Computed values

DFT-LDA gives titanium monofluoride (space group F4̄3m) (under an applied pressure of 10 GPa) a calculated band gap of 0.00 eV.
GGA-PBEsol gives Pb₂SbNbO₆ (space group Amm2) (-1.2% biaxial strain parallel to (001)) (remark: doubtful: the gap is so narrow that the bands may be crossed or inverted) a calculated band gap of 0.07 eV.
HSE06@PBE predicts that BaSrHf2O6 (space group Fm-3m) (+1.5% biaxial strain in the (001) plane) has a calculated band gap of 5.32 eV.
HSE gives Zn₄CdS₃Se₂ (space group R3m) a calculated band gap of 2.38 eV.
r²SCAN predicts that HgPbAsBr (space group R3m) has a calculated band gap of 1.25 eV.
SCAN gives ordered Nb₀.₂₅Ta₀.₇₅O₂ (space group C2/m) (with the lattice vectors of NbV₃O₈) a calculated band gap of 0.00 eV.
PBE+rVV10L predicts that GaSc₃As₄ (space group P3m1) (with the lattice vectors of In₃GaAs₄) has a calculated band gap of 0.85 eV.
HSE06@PBE predicts that ilmenite sodium antimonate (space group R3̄) has a calculated band gap of 4.29 eV. Experimentally, it has a band gap of 3.6 eV (ilmenite).